Computed values

When an O atom (bonded to 1 In, 1 Ga and 2 Zn; 3.83 Å from the defect) at an O vacancy holding one H (charge -1; as H on metal; the missing O was bonded to 3 In and 1 Zn; nearest metals In at 1.7 Å, Zn at 2.0 Å, In at 2.5 Å, In at 2.7 Å and In at 2.8 Å) in InGaZnO4 in a low-density amorphous state at 5.53 g/cm³ is calculated with r2SCAN (remark: not checked against measurements; a learned potential made the glass; it may ionize in a larger cell; metals trap two of the electrons, and in HSE06 such forms are almost never as stable as charge +1; without the cell's charged background, about 0.2 eV higher per unit of positive charge; with the core hole its sign may differ), the ΔE_B(O 1s, initial state) with respect to the pristine-film O average is 0.36 eV and the O 1s binding energy shift in the initial-state approximation, relative to the same atom without the defect is -0.21 eV.